First-principles data

| compound | method | result |
|---|---|---|
| La10Si8O3(10-10) deposited on SrGa4O7(100) | r2SCAN+rVV10 | shortest distance across the interface 1.85 Å; potential step due to the interface dipole -2.30 eV |
| VC(110) with a Cr(110) overlayer | r2SCAN+rVV10 | interfacial distance 1.47 Å |